{"compound": "Cu", "space_group": "Fm-3m", "system": "Ag on Cu's site at the 1/2⟨110⟩ 60° dislocation, Burgers vector 1/2⟨110⟩, line along ⟨110⟩, glide plane (111), one defect per 7.6 Å of line", "method": "RPBE on PBEsol geometries", "remark": "the same calculation in r2SCAN missed its lab check", "binding energy to the dislocation (positive = attractive) [eV]": 0.24}
{"compound": "NH2/NH-terminated β-Si3N4(0001) with 6.0 NH2 nm⁻² and 6.0 NH nm⁻²", "system": "Ti atom (in C6H18N3Ti; bonded to 3 N, and to N of the surface) of the adsorbed product of the step N-H* + Ti(NMe2)4 → N-Ti(NMe2)3* + HNMe2, adsorbate coverage of 0.67 per nm²", "method": "r2SCAN+rVV10", "remark": "the product may have lower forms", "d_min(Ti–N) [Å]": 1.90, "longest Ti-N bond distance [Å]": 1.95, "interatomic distance of the Ti-N bond (adsorbate to substrate) [Å]": 1.93, "vertical offset Δz from the highest non-H atom of the pre-adsorption surface [Å]": 2.0}